At the PBEsol level, TaPtCu (space group P-6m2) (remark: without LO-TO splitting) shows a top optical phonon of 254 cm⁻¹.
According to HSE06, KMgBiBr6 (space group P312, trigonal) (remark: without LO-TO splitting) has a top optical phonon of 231 cm⁻¹.